Compound  Space group  Method  Result  experiment
Na₂S₄Sr₂Te  C2/m, #12  r2SCAN  ε_∞ 5.30; wavenumber of the lowest optical phonon at the Γ point 67 cm^-1; max. Gamma-point phonon frequency (incl. LO/TO splitting) 297 cm^-1  -
BiI₄O₁₂Tl  P2₁2₁2, #18  r2SCAN  ε_∞ 4.76  -
RbSrHfF7  Cmcm  r2SCAN  ε_∞ 2.05; wavenumber of the lowest optical phonon at the Γ point -59 cm^-1; max. Gamma-point phonon frequency (incl. LO/TO splitting) 589 cm^-1  -
GaK₃O₃  C2/m, #12  r2SCAN  ε_∞ 2.76; minimum optical vibrational frequency 65 cm^-1; max. Gamma-point phonon frequency (incl. LO/TO splitting) 671 cm^-1; vibrational frequency of potassium moving in phase with its own copies 145 cm^-1  -
TaO₂Cl (tantalum dioxychloride)  Cmcm, #63  r2SCAN  ε_∞ 4.01; minimum optical vibrational frequency -41 cm^-1; max. Gamma-point phonon frequency (incl. LO/TO splitting) 888 cm^-1; maximum refractive index n over all polarization directions 2.22; largest principal Born effective charge of Ta 9.95 e  -
Sr2PbMoO6  C2/m  r2SCAN  ε_∞ 6.27; wavenumber of the lowest optical phonon at the Γ point -75 cm^-1; max. Gamma-point phonon frequency (incl. LO/TO splitting) 747 cm^-1  -
KLiBe2F6  P42/nnm  r2SCAN  ε_∞ 1.49  -
NaO₁₂P₃Sn₄  R3c, #161  r2SCAN  ε_∞ 3.55  -
Sb₂O₃ (antimony trioxide)  P4₂/nmc, #137  r2SCAN  ε_∞ 5.49  -
F₆GaLiRb₂  Fm-3m, #225  r2SCAN  ε_∞ 2.19; wavenumber of the lowest optical phonon at the Γ point 111 cm^-1; max. Gamma-point phonon frequency (incl. LO/TO splitting) 508 cm^-1; average frequency ω_avg of the polar lattice vibrations 172 cm^-1  -
VSbO4  C2/c  r2SCAN  ε_∞ 5.99  -
Ti2O3(C2O4)  P-1  r2SCAN  ε_∞ 4.61  -
ThAgPO  P4/nmm  r2SCAN  ε_∞ 12.85; minimum optical vibrational frequency 58 cm^-1; max. Gamma-point phonon frequency (incl. LO/TO splitting) 566 cm^-1; vibrational frequency of silver moving in phase with its own copies 108 cm^-1  -
Sr₂Nb₂O₇ (strontium pyroniobate)  P2₁, #4  r2SCAN  ε_∞ 4.38; wavenumber of the lowest optical phonon at the Γ point -23 cm^-1; max. Gamma-point phonon frequency (incl. LO/TO splitting) 877 cm^-1  -
Ba(N₃)₂ (barium azide)  R-3m, #166  r2SCAN  ε_∞ 2.76; wavenumber of the lowest optical phonon at the Γ point 83 cm^-1; max. Gamma-point phonon frequency (incl. LO/TO splitting) 2260 cm^-1  -
NaAuF₄ (sodium tetrafluoroaurate)  I4/mcm, #140  r2SCAN  ε_∞ 2.48; minimum optical vibrational frequency 59 cm^-1; max. Gamma-point phonon frequency (incl. LO/TO splitting) 626 cm^-1; vibrational frequency of sodium moving in phase with its own copies 169 cm^-1  -
BrCl  Cmcm  r2SCAN  ε_∞ 5.17  -
inverse perovskite lithium barium fluoride  -  HSE06  ε_∞ 2.43; wavenumber of the lowest optical phonon at the Γ point 121 cm^-1; max. Gamma-point phonon frequency (incl. LO/TO splitting) 491 cm^-1  -
BaLa₂O₅Zn  I4/mcm, #140  r2SCAN  ε_∞ 4.46; wavenumber of the lowest optical phonon at the Γ point 66 cm^-1; max. Gamma-point phonon frequency (incl. LO/TO splitting) 626 cm^-1; average frequency ω_avg of the polar lattice vibrations 147 cm^-1  -
F₇GaRb₂  P4/mmm, #123  HSE06  ε_∞ 2.05; wavenumber of the lowest optical phonon at the Γ point 27 cm^-1; max. Gamma-point phonon frequency (incl. LO/TO splitting) 645 cm^-1  -
Co₃LiO₅  Cm, #8  r2SCAN+U  ε_∞ 6.86; minimum optical vibrational frequency 168 cm^-1; max. Gamma-point phonon frequency (incl. LO/TO splitting) 740 cm^-1; vibrational frequency of lithium moving in phase with its own copies 415 cm^-1  -
KLi5Se3  Imm2  r2SCAN  ε_∞ 3.94  -
InO(OH)  Pmn21  r2SCAN  ε_∞ 3.85; wavenumber of the lowest optical phonon at the Γ point 106 cm^-1; max. Gamma-point phonon frequency (incl. LO/TO splitting) 2818 cm^-1  -
Li₂HfCl₆ (lithium hafnium chloride)  C2/m, #12  r2SCAN  ε_∞ 3.06  -
V₂O₅ (vanadium pentoxide)  Pbcm, #57  r2SCAN  ε_∞ 7.90  V2O5 (Pmmn): electronic permittivity 4
beta-hafnium nitride bromide  -  r2SCAN  ε_∞ 5.30  -
C₄CuN₃  Fdd2, #43  r2SCAN  ε_∞ 2.84; wavenumber of the lowest optical phonon at the Γ point 11 cm^-1; max. Gamma-point phonon frequency (incl. LO/TO splitting) 2308 cm^-1  -
ScTiTaO6  P42nm  r2SCAN  ε_∞ 5.51; wavenumber of the lowest optical phonon at the Γ point -8 cm^-1; max. Gamma-point phonon frequency (incl. LO/TO splitting) 841 cm^-1  -
NaSnBr₃ (sodium tin bromide)  R3c, #161  r2SCAN  ε_∞ 4.13  -
anti-La2O3-type Mg₃Sb₂  -  r2SCAN  ε_∞ 11.26  -
CsLaW2O8  R-3  r2SCAN  ε_∞ 2.95; wavenumber of the lowest optical phonon at the Γ point 29 cm^-1; max. Gamma-point phonon frequency (incl. LO/TO splitting) 980 cm^-1  -
AgO₂Y  R-3m, #166  HSE06  ε_∞ 4.18; wavenumber of the lowest optical phonon at the Γ point 90 cm^-1; max. Gamma-point phonon frequency (incl. LO/TO splitting) 651 cm^-1  -